DFT results

DFT-PBEsol gives Nb3 Si8 W1 (space group Immm) a computed band gap Eg of 0.0 eV.

PBE0 gives InGaAlAs3 (space group Pmm2) a computed band gap Eg of 2.0 eV.

Experimentally, SrTiO3 (Pm-3m) at ambient pressure has a band gap of 3.2 eV (298 K). DFT-PBE predicts that strontium titanate (space group Pm-3m) (at 20 GPa) has a computed band gap Eg of 2.0 eV.

DFT-PBEsol gives ordered Cd0.5Zn0.5O (space group R3m) (+3.38% shear strain between [11-20] and [0001]) (remark: doubtful: the gap is so narrow that the bands may be crossed or inverted) a computed band gap Eg of 0.0 eV.

DFT-r2SCAN predicts that ordered Al0.5In0.5As (space group P-3m1) (at 1 GPa) has a computed band gap Eg of 0.0 eV.

DFT-r2SCAN gives ordered Si0.5Sn0.5 (space group P6_3mc) a computed band gap Eg of 0.5 eV.

GLLB-SC gives a sheet of WMoTe4 a computed band gap Eg of 1.5 eV.

MS2 predicts that C1 Mo1 Si1 Ta1 (space group R3m) has a computed band gap Eg of 0.0 eV.